Computed values

a-In-Ga-O (cation ratio In:Ga = 1:5), O atom (bonded to 3 Ga at 1.85 to 1.94 Å), defect-free, quenched sample 6 / r2SCAN meta-GGA (remark: such values missed their lab check; a learned potential made the glass) / NQCC C_Q for ¹⁷O: 6.44 MHz / electric field gradient asymmetry parameter: 0.32
amorphous In-Ga-Zn-O (In:Ga:Zn = 1:4:1), O atom (bonded to 1 In and 2 Ga at 1.83 to 2.09 Å), defect-free, quenched sample 5 / r2SCAN meta-GGA (remark: such values missed their lab check; a learned potential made the glass) / NQCC C_Q for ¹⁷O: 5.72 MHz / electric field gradient asymmetry parameter: 0.19
a-Ga-Zn-O (cation ratio Ga:Zn = 1:1), O atom (neighbours Ga at 1.86 Å (which has 4 O), Ga at 1.98 Å (5 O), Zn at 2.01 Å (4 O), Zn at 2.18 Å (5 O); 3.94 Å from the defect) at interstitial H (charge -1; as H on metal; nearest metals Zn at 1.6 Å, Zn at 1.7 Å, Ga at 3.2 Å, Ga at 3.2 Å and Ga at 3.5 Å) / LAK on r2SCAN geometries (remark: such values missed their lab check; a learned potential made the glass; usually not the lowest form at this charge; includes a lasting rearrangement of the glass; the sign means little, as η is near 1) / NQCC C_Q for ¹⁷O: 2.85 MHz / electric field gradient asymmetry parameter: 0.93
amorphous In-Ga oxide (In:Ga = 2:1), O atom (bonded to 3 In and 1 Ga at 1.96 to 2.19 Å), defect-free, quenched sample 4 / r2SCAN meta-GGA (remark: such values missed their lab check; a learned potential made the glass) / NQCC C_Q for ¹⁷O: 1.82 MHz / electric field gradient asymmetry parameter: 0.37